formula & system & functional & remark & NQCC C_Q for ¹⁷O [MHz] \\
\hline
amorphous InGaZnO4 & O atom (bonded to 1 In, 1 Ga and 2 Zn; 2.97 Å from the defect) at an O vacancy holding one H (charge -1; as H on metal; the missing O was bonded to 3 In and 1 Ga; nearest metals Ga at 1.5 Å, Zn at 1.9 Å, Ga at 2.2 Å, Zn at 3.2 Å and Ga at 3.3 Å) & HSE06 on r²SCAN geometries & such values missed their lab check; a learned potential made the glass; metals trap two of the electrons, and in HSE06 such forms are almost never as stable as charge +1 & -2.68 \\